Calculated properties

With DFT-r2SCAN, we obtain for (111) cleavage through a layer of substitutional Os on Al sites in Al (space group Fm-3m) (1 Os per 4 primitive in-plane unit cells (planar density 3.63 × 10¹⁴ cm⁻²), electrically neutral cell, fracture plane between layers initially 2.30 Å apart) (remark: not checked against measurements) a change in work of separation per Os solute atom vs. the undoped crystal, without surface relaxation of 0.82 eV, a σ_max of the rigid traction–separation curve of 17.6 GPa and a relative change in maximum cleavage stress compared with the pristine crystal of 29.0 %.